Calculated properties

When P42/nmc-phase ZrO$_2$ whose cation sites are 6.25% La and whose O sites are 1.56% vacant, the vacancies compensating the dopant (in-plane lattice fixed to the polar phase's (111) plane at 0% biaxial strain, most stable orientation of this phase, one Zr$_{30}$La$_2$O$_{63}$ special quasirandom structure) is calculated with r²SCAN+rVV10 (remark: this method missed its lab check), the energy relative to the polar Pca21 film is 1.4 meV per formula unit.

We ran LDA on Hf$_{0.5}$Zr$_{0.5}$O$_2$ in the antipolar orthorhombic Pbca structure with a non-compensated O vacancy content of 3.12% (per O site) (in-plane lattice fixed to the polar phase's (111) plane at 0% biaxial strain, most stable orientation of this phase, one Hf$_{16}$Zr$_{16}$O$_{62}$ special quasirandom structure) (remark: not checked against measurements) and found that its energy relative to the polar Pca21 film is -17.8 meV per formula unit.

When HfO$_2$:La (Pca2₁, 6.25% cation-site substitution, 1.56% of O sites vacant for charge balance) (in-plane lattice fixed to the polar phase's (001) plane at -3% biaxial strain, most stable orientation of this phase, one Hf$_{30}$La$_2$O$_{63}$ special quasirandom structure) is calculated with GGA-PBEsol (remark: not checked against measurements), the energy relative to the polar Pca21 film is -56.1 meV per formula unit.

When tetragonal (P42/nmc) HfO2 with uncompensated vacancies on 3.12% of the O sites (clamped to the polar phase's (111) plane at +2% biaxial strain, in its own lowest orientation, Hf32O62 cell) is calculated with LDA (remark: the same calculation in r2SCAN+rVV10 missed its lab check; the tetragonal cell is distorted, and is tetragonal only on average), the energy relative to the polar Pca21 film is 45.1 meV per formula unit.

When tetragonal P42/nmc Hf$_{0.5}$Zr$_{0.5}$O$_2$ with Sn substituting 6.25% of the cations (in-plane lattice fixed to the polar phase's (001) plane at 0% biaxial strain, most stable orientation of this phase, one Hf$_{15}$Zr$_{15}$Sn$_2$O$_{64}$ special quasirandom structure) is calculated with r²SCAN+rVV10 (remark: this method missed its lab check), the energy relative to the polar Pca21 film is 53.2 meV per formula unit.

When centrosymmetric orthorhombic (Pbcn) HfO$_2$ with Gd dopants on 6.25% of the metal sites and dopant-compensating vacancies on 1.56% of the O sites (in-plane lattice fixed to the polar phase's (111) plane at +2% biaxial strain, most stable orientation of this phase, one Hf$_{30}$Gd$_2$O$_{63}$ special quasirandom structure) is calculated with GGA-PBEsol (remark: not checked against measurements), the energy relative to the polar Pca21 film is 52.8 meV per formula unit.

We ran r²SCAN on ZrO$_2$:Ga (Pca2₁, 6.25% cation-site substitution, 1.56% of O sites vacant for charge balance) (in-plane lattice fixed to the polar phase's (111) plane at +2% biaxial strain, most stable orientation of this phase, one Zr$_{30}$Ga$_2$O$_{63}$ special quasirandom structure) (remark: not checked against measurements) and found that its energy relative to the polar Pca21 film is 0.0 meV per formula unit.

We ran r²SCAN+rVV10 on antipolar orthorhombic (Pbca) Hf0.5Zr0.5O2 with Mg on 6.25% of the cation sites and compensating vacancies on 3.12% of the O sites (clamped to the polar phase's (001) plane at +2% biaxial strain, in its own lowest orientation, one quasi-random Hf15Zr15Mg2O62 cell) (remark: not checked against measurements) and found that its energy relative to the polar Pca21 film is -21.4 meV per formula unit.